According to r²SCAN, a regular Hf-O bond near the interface of orthorhombic Hf0.5Zr0.5O2(100) on amorphous SiO2 (0.2 Å into the orthorhombic Hf0.5Zr0.5O2 from interface 1, total charge 0, reaction: among the atoms of Hf-O + HF, a step that breaks Zr-O, Hf-O, Hf-O, Hf-O, Si-O and F-H and forms Zr-O, Hf-O, Hf-O, Si-F and O-H) (remark: one path at one site in one model; an end point may not be fully relaxed; not checked against measurements) has a relative energy of the initial state (zero: separated neutral site and HF gas molecule) of -0.45 eV.